Calculated properties

Compound  Space group  System  Theory  Remark  Isotropic ¹⁴N hyperfine coupling a [MHz]  Axial ¹⁴N hyperfine coupling b (A∥ = a + 2b) [MHz]  Quadrupole coupling eQVzz/h of ¹⁴N [MHz]  Net spin on the atom (in its Voronoi cell) [electrons]
wurtzite AlN  P63mc  C on N's site next to Ge on Al's site, charge -1, spin 1/2, about Cs symmetry, nucleus: N with 3 Al at 1.86 to 1.87 Å and 1 Ge at 2.05 Å, 2.05 Å from the atom with the most spin  DD-PBE0 on HSE06 geometries  this charge is never the stable one  64.3  5.32  1.17  0.126